First-principles data

compound  space group  theory  ρλ along the worst axis [×10⁻¹⁶ Ω m²]
BaPt2GeSi  #129  r2SCAN meta-GGA  49.7